PBEsol+D3 predicts that InGa2AlO6 (R3) (R3 order with 50% unlike pairs) (remark: doubtful: it includes the strain energy of another functional's geometry) has an E − E(R3 order, 100% unlike pairs) of 2.936 meV atom⁻¹. GGA-PBEsol predicts that AlPbS₂F (P4/mmm, tetragonal) has a formation energy per atom of -1.42 eV/atom. GGA-PBEsol predicts that GaSb-I (+4.5% biaxial strain parallel to (001)) has a V/N of 29.7 A^3/atom. GGA-PBE predicts that BiAlSr₂O₆ (P4/mmm, tetragonal) has a V/N of 13.7 A^3/atom.